Computed values

Calculations on a surface Hf atom (bonded to 7 O, and to Cl of the adsorbate; 1.5 Å below the adsorbate-free surface's top heavy atom) beside the adsorbed product of the step HfCl3* → HfCl2* + Cl* (earlier: HfCl4 dissociates at its bond to Cl) on bare monoclinic HfO2(-111) (coverage 0.76 per nm²) with r2SCAN on r2SCAN+rVV10 geometries (remark: the product may have lower forms) yield a Q_Bader of Hf (ground state) of 2.62 e and a net Bader charge of the core-ionized hafnium atom, core-hole charge included of 2.74 e.